ScRhZnCd$_{3}$ [No. 160]
functional: WC
remark: doubtful: it includes the strain energy of another functional's geometry
enthalpy of mixing ΔH$_{mix}$ from the F$\bar{4}$3m end members ScRhZn$_{4}$ and ScRhCd$_{4}$: 30.67 meV/atom

ScRhZn$_{2}$Cd$_{2}$ [No. 44]
functional: HSE06
remark: doubtful: the cell and its end members may not have kept one structure
enthalpy of mixing ΔH$_{mix}$ from the F$\bar{4}$3m end members ScRhZn$_{4}$ and ScRhCd$_{4}$: 43.83 meV/atom